With DFT-PBEsol, we obtain for BaLaAu$_4$ (P6/mmm, no. 191) (remark: without LO-TO splitting) a highest zone-center phonon of 125 cm-1.
With MACE-MPA-0 (machine-learned potential), we obtain for Fe$_2$CoNi$_3$ (Cmmm, no. 65) (remark: without LO-TO splitting) a highest zone-center phonon of 250 cm-1.
Calculations on ZrTi3N2 (Amm2) with MACE-MPA-0 (machine-learned potential) (remark: without LO-TO splitting) yield a highest zone-center phonon of 548 cm-1.
With DFT-PBEsol, we obtain for TaFeGe (P6$_3$mc, no. 186) (remark: without LO-TO splitting) a highest zone-center phonon of 291 cm-1.
Calculations on Mg3La4Ge (P4/mmm) with PET-MAD-S 1.6 (machine-learned potential) (remark: without LO-TO splitting) yield a highest zone-center phonon of 194 cm-1.
With DFT-PBEsol, we obtain for BaTiV2O8 (P-3m1) (remark: without LO-TO splitting) a highest zone-center phonon of 972 cm-1.
Calculations on CoPtCu2 (P4mm) with EAM (force field) (remark: without LO-TO splitting) yield a highest zone-center phonon of 275 cm-1.
Calculations on Ti$_4$SiC$_2$S (P-6m2, no. 187) with PET-OMAD-S (machine-learned potential) (remark: without LO-TO splitting) yield a highest zone-center phonon of 633 cm-1.
Calculations on Ba$_2$Pt$_2$Al (R-3m, no. 166) with DFT-PBEsol (remark: without LO-TO splitting) yield a highest zone-center phonon of 300 cm-1.
With MACE-MPA-0 (machine-learned potential), we obtain for Sc3Te2Se2 (C2/m) (remark: without LO-TO splitting) a highest zone-center phonon of 212 cm-1.
With PET-OMat-S (machine-learned potential), we obtain for Hf$_2$Mn$_3$Fe (P6$_3$/mmc, no. 194) (remark: without LO-TO splitting) a highest zone-center phonon of 306 cm-1.
Calculations on V$_2$AlN (P6$_3$/mmc, no. 194) with DFT-PBEsol (remark: without LO-TO splitting) yield a highest zone-center phonon of 631 cm-1.